DFT results

Crystal  Symmetry  System  Functional  Remark  Result
reaction Ru(C6H6)(chd)(g) + 6 Al(C2H5)3(g) → RuAl6(s) + 2 C6H6(g) + 9 C2H4(g) + 9 C2H6(g) + H2(g)  -  chd: 1,3-cyclohexadiene  optB88-vdW//rev-vdW-DF2  this method missed its lab check, putting depositions too far uphill  reaction energy (electronic) -1.44 eV; Gibbs free energy change at 200 °C for gaseous reactants and products each at 1 bar -10.27 eV; Gibbs free energy change at 300 °C for gaseous reactants and products each at 1 bar -11.97 eV; Gibbs free energy change at 400 °C for gaseous reactants and products each at 1 bar -13.62 eV
c-SrTiO3:H (Pm-3m) with H_O on 4.17% of O sites, 2.1×10²¹ cm⁻³  -  regularly spaced neutral dopants, constrained to the pristine r2SCAN cell, no SO coupling  LAK on r²SCAN geometries  not checked against measurements  doping-induced valence band edge shift (aligned at the host cores) -0.080 eV; unfolded spectral weight of the valence band maximum 80 %; projection of the VBM state onto H 0.0 %; energy shift of the bottom of the conduction band on doping, with the cores of the host atoms lined up 0.160 eV; conduction-band-edge spectral weight after doping 99 %; percentage contribution of hydrogen to the conduction band minimum (CBM) 0.0 %
hydroxylated h-La2O3(0001) with 10.0 OH nm⁻²  -  surface O atom (bonded to 2 La, and to Zr of the adsorbate; 0.3 Å below the adsorbate-free surface's top heavy atom) beside the adsorbed product of the step O-H* + Zr(NMe2)4 → O-Zr(NMe2)3* + HNMe2, surface coverage 0.83 nm⁻²  PBEsol ΔSCF on r²SCAN+rVV10 geometries  its lab check passed, but had no case like this; one of several forms of this termination; the surface is metastable, as it has a lower form; the product may have lower forms; a little less sure, as it converged slowly  O 1s binding energy (referenced to the vacuum level of the adsorbate-free surface, calibrated to one measured line) 532.52 eV
alpha-Al2O3  R-3c  Rh at the Al position, charge +2, spin 1, about C1 symmetry, nucleus: O with 3 Al at 1.90 to 2.08 Å and 1 Rh at 1.95 Å, 1.95 Å from the atom with the most spin  r²SCAN on HSE06 geometries  in a test radical the isotropic part was over 25% off the all-electron value  isotropic part of the ¹⁷O hyperfine tensor -4.81 MHz; anisotropic ¹⁷O hyperfine coupling constant b (A∥ = a + 2b) -5.92 MHz
adsorbed Mn 5-mer on O-modified Ru(0001) (2×2 adlayer, θ = 1/4, hcp threefold sites)  -  lowest-energy geometry found, no chemical reaction with the support  PBEsol  the same calculation in r2SCAN+rVV10 missed its lab check; a larger cell may hold a lower, longer shape; rests on an intact structure that is metastable against reacting with the surface  energy released per atom when isolated adatoms aggregate into the cluster (positive if exothermic) 0.38 eV; energy to remove one atom from the cluster as an isolated adatom 0.32 eV; average binding energy per atom of the supported cluster, free-atom reference (positive = bound) 3.87 eV; energy required to break up into separate 3- and 2-atom clusters on the surface 0.42 eV
splitting of adsorbed SiH3N(CH3)2 into adsorbed SiH2N(CH3)2 and one hydrogen adatom on Si-terminated NbSi2(10-12) with silicon predeposited at an areal density of 13.7 atoms/nm²  -  slab cell with a surface area of 1.53 nm²  harmonic transition-state theory on r²SCAN+rVV10//rev-vdW-DF2  the same calculation in rev-vdW-DF2 missed its lab check on clean surfaces' barriers; the layer has a lower arrangement that the search missed; the barrier may be too high, as the path starts above the reactants' lowest state; may be too fast, as any rise to the separated fragments isn't counted  log10 of the reaction probability per incident gas molecule at 300 °C -4.1
amorphous Ga-Zn oxide (Ga:Zn = 1:5)  -  Ga atom (bonded to 4 O; 3.21 Å from the defect) at an O vacancy holding one H (charge +1; as H on metal; the missing O was bonded to 1 Ga and 3 Zn; nearest metals Ga at 1.8 Å, Zn at 2.1 Å, Zn at 2.6 Å, Zn at 2.8 Å and Ga at 3.2 Å)  LAK on r²SCAN geometries  such values missed their lab check; a learned potential made the glass  ⁷¹Ga quadrupole coupling constant (C_Q) -11.0 MHz
hydroxylated (-111) face of monoclinic-phase HfO2 bearing 2.3 terminal and 2.3 bridging OH groups per square nanometer  -  Br atom (bonded to Si, and to 2 Hf of the surface) of intact adsorbed SiBr4, surface coverage 0.76 nm⁻²  r²SCAN ΔSCF on r²SCAN+rVV10 geometries  not checked against measurements; partly dissociated, with a bond stretched by over 18%; at best metastable, as a reacted form is lower  EB(Br 3d5/2) − EB(Br 3d5/2, Br bonded to Si in SiBr4 gas) -2.82 eV; initial-state contribution to the Br 3d5/2 core-level shift relative to Br bonded to Si in gas-phase SiBr4 -1.29 eV; core-hole screening part of the Br 3d5/2 CLS relative to Br bonded to Si in an isolated SiBr4 molecule -1.53 eV